DFT results

Ta$_{17}$VN$_{18}$ (tantalum vanadium nitride) (space group R3m, No. 160) by SG4 → density of states within about 0.4 eV of the Fermi level 0.066 states/eV per atom
MoZn$_3$ intermetallic (space group Pm$\bar{3}$m, No. 221), neutral $\mathrm{Mo_{Zn}}$ center, 32-atom cell, Zn-rich by DFT (PBEsol) → formation energy 1.7 eV
LaNiRhSn$_2$ intermetallic (space group P4/nmm, No. 129), (100) facet, 4.4 Å film by PET-OMat-S (machine-learned potential) → surface energy 0.9 J/m²
MgNi$_2$Al intermetallic (space group P4/mmm, No. 123), (110) facet, 8.1 Å film by DFT (r2SCAN) → calculated band gap 0.0 eV
In$_5$AlAs$_4$Sb$_2$ (space group P3m1, No. 156), neutral $\mathrm{V_{In}}$ center (site 2 of 5), 36-atom cell by DFT (PBEsol) (remark: doubtful) → net spin moment of the cell 0.330 μB, largest spin moment on one atom 0.053 μB
Cs$_2$TlCl$_5$ (cesium thallium chloride) (space group I4mm, No. 107) by DFT (PBEsol) → lowest optical phonon at the zone centre (negative if imaginary) 20.27 cm⁻¹
SrMgAgZn intermetallic (space group R3m, No. 160) by BEEF-vdW → calculated band gap 0.0 eV
Cs$_5$F$_4$Cl(110) (space group C2/m, No. 12), 8.1 Å film by HISS → calculated band gap 6.1 eV